Simulation summary

According to PBEsol, Pt3Pd2In in Fddd (-1% biaxial strain in the (001) plane) has a D(E) averaged from about 0.4 eV below to about 0.4 eV above E_F of 0.841 states/eV per atom and a half-trace of the in-plane stress tensor (compression negative) of -2.977 GPa. At the BEEF-vdW level, tetragonal Y12AlSn3 in P4/mmm, #123 (with the lattice vectors of La12AlSn3) shows a D(E) averaged from about 0.4 eV below to about 0.4 eV above E_F of 1.481 states/eV per atom. At the PBEsol level, trigonal Ba2SrAl2SnO9 in P-3m1, #164 (+2.25% equibiaxial strain in (0001)) (remark: doubtful: the average over energy may be far from the value at the Fermi level itself, and can even change the other way) shows a D(E) averaged from about 0.4 eV below to about 0.4 eV above E_F of 0.681 states/eV per atom. At the r2SCAN level, monoclinic CrWN2 in Cm, #8 (-2.25% equibiaxial strain in (001)) shows a D(E) averaged from about 0.4 eV below to about 0.4 eV above E_F of 0.353 states/eV per atom and a largest atomic spin magnetic moment of 2.798 μB. According to vdW-DF2, monoclinic Fe2RuNi2Cu in C2, #5 (uud spin arrangement) has a D(E) averaged from about 0.4 eV below to about 0.4 eV above E_F of 1.254 states/eV per atom, a DOS spin polarization near E_F of -3.56 % and a largest atomic spin magnetic moment of 2.857 μB. According to HISS, Fe6Cu3PdNi2 in P4/mmm (-2.25% biaxial strain in the (001) plane, other dimensions held) has a D(E) averaged from about 0.4 eV below to about 0.4 eV above E_F of 0.346 states/eV per atom, a DOS spin polarization near E_F of -42.78 % and a largest atomic spin magnetic moment of 3.244 μB. According to r2SCAN, trigonal Co3Ni5Al4 in P3m1, #156 has a D(E) averaged from about 0.4 eV below to about 0.4 eV above E_F of 0.631 states/eV per atom, a DOS spin polarization near E_F of -32.49 % and a largest atomic spin magnetic moment of 1.949 μB. At the r2SCAN+SOC level, Ba2Nb5O9 in P4/mmm (+3% biaxial strain in the (001) plane) shows a D(E) averaged from about 0.4 eV below to about 0.4 eV above E_F of 0.196 states/eV per atom, an E_strained − E_unstrained of 29.86 meV/atom and a half-trace of the in-plane stress tensor (compression negative) of 11.16 GPa. At the PBEsol level, rhombohedral Ba4ZrTaRu2O12 in R-3m, #166 (-0.5% equibiaxial strain in (0001)) (remark: doubtful: the average over energy may be far from the value at the Fermi level itself, and can even change the other way) shows a D(E) averaged from about 0.4 eV below to about 0.4 eV above E_F of 0.299 states/eV per atom and a DOS spin polarization near E_F of -61.80 %. At the r2SCAN level, monoclinic In4Ga4SeSTe6 in Pm, #6 shows a D(E) averaged from about 0.4 eV below to about 0.4 eV above E_F of 0.372 states/eV per atom. According to SG4, monoclinic Sr2Ni2SnSi3 in Cm, #8 (+0.75% axial strain in the [100] direction) has a D(E) averaged from about 0.4 eV below to about 0.4 eV above E_F of 0.463 states/eV per atom. According to BEEF-vdW, orthorhombic CdNi2 in Pnma, #62 has a D(E) averaged from about 0.4 eV below to about 0.4 eV above E_F of 1.405 states/eV per atom, a DOS spin polarization near E_F of -16.50 % and a largest atomic spin magnetic moment of 0.135 μB.